Calculated properties

LDA predicts that a (10$\bar{1}$0)-oriented surface of FePd (P6$_3$/mmc) (9.3 Å film) has a computed band gap of 0.00 eV. PBE+D3(BJ) gives an iodine atom occupying a selenium lattice site (I$_{\mathrm{Se}}$) in TaPt$_2$S$_4$Se$_2$ (P$\bar{3}$m1) (1 in 8) a lattice constant a of 3.552 Å, a lattice constant c of 16.04 Å, a mean distance from the doped site to its 3 nearest neighbours of 2.725 Å and a change in volume per atom of 1.849 %. revTPSS predicts that a (110)-oriented surface of ordered Al$_{0.5}$In$_{0.5}$N (P4/mmm) (8.8 Å film) has an electron affinity of 3.16 eV. GGA-PBEsol gives Ge3SiO8 (C2/m) a formation energy of -1.99 eV/atom. PET-OMAD-S (machine-learned potential) predicts that a neutral H interstitial in 4H-Ge (P63/mmc) (72-atom cell, from the pure elements) has a formation energy of 1.05 eV. PET-OMAD-S+D3(BJ) (machine-learned potential) predicts that a sheet of WMoSe4 (Pmma) (1 layer) has a cleavage energy of 0.89 J/m2. PET-OMat-S (machine-learned potential) gives L12 Ni$_3$Pd (Pm$\bar{3}$m) a bulk modulus of 188 GPa. r²SCAN gives a platinum atom occupying a copper lattice site (Pt$_{\mathrm{Cu}}$) (site 1 of 2) in famatinite (Cu$_3$SbS$_4$) (1 in 12) a density of states within about 0.4 eV of the Fermi level of 0.344 states/eV per atom.